First-principles data

1. (111) CaF2 surface, top Ca atom (originally bonded to 7 F) carrying 2 C2H5 (the surface has 2 F fewer), A = 1.52 nm² per surface cell: r2SCAN+rVV10 Bader charge q of the calcium atom 1.66 e, summed ligand Bader charge -1.54 e, displacement of the Ca atom away from the surface 0.04 angstrom, shortest bond distance from the Ca atom to the surface 2.33 angstrom, CN of Ca to the surface (remaining bonds, excluding ligands) 5
2. zinc-blende GaSb [F-43m], Ca on Ga's site: r2SCAN+rVV10 net atomic charge of Ca from Bader analysis, defect charge state -1 1.32 e